Ge₂Si₅Sn₅ (space group #6) | HSE06 hybrid DFT | formation energy per atom 0.16 eV per atom
BaIn3Bi, (100) film, about 7 Å thick, with Al for the outermost In | PBEsol+D3(BJ) | work function 3.43 eV
Al₂B₅N₇ (space group #8), V_B⁰ (site 2 of 3), 42-atom cell, from the pure elements | rVV10 | E_form 7.75 eV
HfTiCoIn (space group P4mm), (110) surface, 8.4 Å film | GGA-PBEsol | total magnetic moment per atom 0.00 Bohr magnetons per atom
NaO₆ScTi₂ (space group #146) | MACE-MPA-0 (machine-learned potential) | cell volume per atom 11.3 Å^3/atom
WTe2 (space group Pnma) | r²SCAN+SOC (remark: doubtful: it includes the strain energy of another functional's geometry) | formation energy per atom -0.09 eV per atom; vs experiment: WTe2 (Pmn21): formation enthalpy -38 kJ/mol (single crystal, 298.15 K, fluorine combustion calorimetry)
S₄Tl₄Zr (space group #12), O_S (2-fold site), 1 in 12 | r2SCAN meta-GGA (remark: doubtful: it includes the strain energy of another functional's geometry) | substitution energy -1.82 eV
ZnGaSnSb3 (space group Imm2) | r2SCAN meta-GGA | density of states within about 0.4 eV of the Fermi energy 0.067 states/eV per atom
pentamolybdenum trisilicide (space group #15), Mg_Mo (15-fold site), 1 in 20 | HSE06 hybrid DFT | density of states within about 0.4 eV of the Fermi energy 0.440 states/eV per atom
GeNi₆Pt (space group #187), Hᵢ⁰, 24-atom cell | r2SCAN meta-GGA (remark: doubtful) | net μ_spin per cell 7.726 μ_B
FeInRh₂ (space group #225), Cu_Rh, 1 in 16 | PBEsol+DMFT | largest lasting magnetic moment of any d shell in the paramagnetic regime 3.028 μ_B | max. instantaneous d moment 3.142 μ_B
C₃Si₅ (space group #156), (11-20) surface, 7.9 Å film | r2SCAN meta-GGA | density of states within about 0.2 eV of the Fermi energy 0.216 states/eV per atom
ordered BiSbSe₁.₅Te₁.₅ (space group #10), atomically thin sheet, 1 layer | rVV10 | formation energy per atom -0.14 eV per atom
Sb₄Te₃ (space group #166), Ga_Sb (6-fold site), 1 in 16 | SCAN+rVV10 | calculated gap between the highest occupied and lowest unoccupied levels 0.000 eV
CGe₈Sn (space group #8), Geᵢ⁰, 30-atom cell, from the pure elements | HSE06 hybrid DFT (remark: doubtful: it includes the strain energy of another functional's geometry) | E_form -0.54 eV
PtSbSe (space group #156) | GGA-PBEsol | density of states within about 0.2 eV of the Fermi energy 0.457 states/eV per atom | ⟨vF⟩ 7.080 10⁵ m/s | G_VRH 16.40 GPa | Young's modulus (Voigt–Reuss–Hill average) 45.63 GPa | elastic constant C11 99.93 GPa | elastic constant C12 62.96 GPa